Computed values

An ordered monolayer of the carboxylic acid C11H5F17O2 (R-COOH → RCOO* + ½ H2, R = 1H,1H,2H,2H-perfluorodecyl) on bare Ni(111) (2.4 molecules per nm², 1 per cell) was studied in optB88-vdW on rev-vdW-DF2 geometries (remark: this kind of calculation missed its lab check; such changes were mostly too negative; noisy by about 0.05 eV), where its overlayer-induced change in work function ΔW equals 0.38 eV.

Within r2SCAN+rVV10 on rev-vdW-DF2 geometries, an ordered monolayer of the amine C12H27N (R-NH2 → RNH2*, R = dodecyl) on pristine (10-10) face of AlN (molecular coverage 2.59 nm⁻², 2 per periodic cell) (remark: this kind of calculation missed its lab check; such changes were mostly too negative; protons moved, so the layer isn't quite the equation's product) is found to have a Φ_coated − Φ_uncoated (step in E_vac at zero band bending) of -0.91 eV.